First-principles data

We ran one-shot HSE06 on r2SCAN+rVV10 orbitals and geometries on a free-standing (101) film of 3 cation layers cut from tetragonal (P42/nmc) HfO2 (indexed on a 3.6 × 3.6 × 5.2 Å cell, with 4 H2O taken up on each face per 45 Å² cell) (remark: not checked against measurements; it may have no barrier to the lower form; sensitive to the arrangement of H; only metastable; the k-mesh can miss a band edge) and found that its depth of the bulk conduction band minimum below the mean vacuum level of the two faces is 0.11 eV. When the Ru self-interstitial in ruthenium monoaluminide (Pm-3m) is calculated with r2SCAN + dilute-defect thermodynamics (remark: not checked against measurements; a host atom left its site as it relaxed; may not be converged with the cell's size), the effective defect formation energy in the stoichiometric compound at low temperature is 5.49 eV. We ran scalar-relativistic CCSD(T) on the V + Zn system (two neutral atoms in free space) (lowest electronic state found, relative to the separated-atom limit) (remark: not checked against measurements) and found that its interaction energy at a separation of 0.6 Å is 614.9 eV, its interaction energy at a separation of 0.7 Å is 352.2 eV, its interaction energy at a separation of 0.8 Å is 215.5 eV, its interaction energy at a separation of 0.9 Å is 136.5 eV, its interaction energy at a separation of 1 Å is 87.67 eV and its interaction energy at a separation of 1.1 Å is 56.48 eV. We ran TASK on r2SCAN+rVV10 geometries on a shorted capacitor of tetragonal (P4mm) PbTiO3 (001) between SrO-ended SrNbO3(001) electrodes (17 cation planes thick, ending in TiO2, cubic perovskite SrNbO3 strained to fit the film, abrupt single-domain model) (remark: the same calculation in HSE06 missed its lab check; sensitive to the k-mesh; carriers spilled into the film in r2SCAN+rVV10, so barriers and fields reflect a pinned band edge, not the interface) and found that its n-type Schottky barrier with polarisation pointing away from the interface is 0.00 eV, its Schottky barrier for electrons Φ_Bn (P toward the contact) is -0.50 eV, its Φ_p (P pointing away from the interface) is 2.42 eV and its φ_Bp at the interface where P points from the film into the electrode is 2.91 eV. We ran ωB97M-V//ωB97X-D3(BJ) on the gas-phase dissociation Ti(NEtMe)⁺ (rearranged) → Ti + NEtMe⁺ (rearranged) (remark: not checked against measurements; a ground state's spin is unsure) and found that its reaction energy for dissociation at 0 K is 2.29 eV. We ran optB88-vdW//rev-vdW-DF2 on the reaction MoOCl* → MoCl* + O* on Si-terminated hexagonal MoSi2(10-11) (remark: this method puts whole depositions too far uphill) and found that its ΔE of reaction with adsorbates at infinite separation is 0.04 eV. When an isolated slab with 4 metal-atom layers built from bulk P42/nmc ZrO2 in the (001) orientation ((a, b, c) = (3.6, 3.6, 5.2) Å for indexing, 2:1 F-for-O exchange on both faces, 2 O replaced per face per 26 Å² cell) is calculated with r2SCAN+rVV10 (remark: not checked against measurements; the film left that phase as it relaxed, and what it became depends on the search), the ECN of cation layer 1 from each surface, averaged over the two sides is 6.9 and the ECN of cation layer 2 from each surface, averaged over the two sides is 6.8. We ran RPBE-D3//r2SCAN+rVV10 on atomic H adsorbed on Si(111), with one CH3 on each top Si atom (adsorbate surface density 0.87 × 10¹⁸ m⁻²) (remark: not checked against measurements; the gap nearly closes, so it's sensitive to the cell and method; at best metastable, as a reacted form is lower in r2SCAN+rVV10; a bond of the surface opens) and found that its E_ad (negative values indicate attraction to the surface) is -0.40 eV and its adsorption energy per half H2 molecule consumed, free H2 as reference is 1.88 eV.